A surface Al atom (bonded to 9 Al, and to Mo of the adsorbate; 0.1 Å below the adsorbate-free surface's top heavy atom) beside intact adsorbed MoCl5 on adsorbate-free Al(111) (0.91 nm⁻² coverage) was studied in r2SCAN+rVV10 (remark: may be in another magnetic state), where its smallest bond length d(Al–Al) equals 2.71 angstrom, its maximum Al–Al bond length equals 2.89 angstrom and its Al–Mo(ads) bond length equals 2.75 angstrom.